Simulation summary

ordered Hf0.75Zr0.25S2 in R-3m / r2SCAN+rVV10 and r2SCAN / mean energy of the longitudinal polar phonons 36 meV
AlNbO8Sr4 in P21/c / r2SCAN / mean energy of the longitudinal polar phonons 52 meV
TiFeCoAl in F-43m / r2SCAN / mean energy of the longitudinal polar phonons 46 meV
Ag3Se2TaTe2 in Cmm2 / r2SCAN+rVV10 and r2SCAN / mean energy of the longitudinal polar phonons 18 meV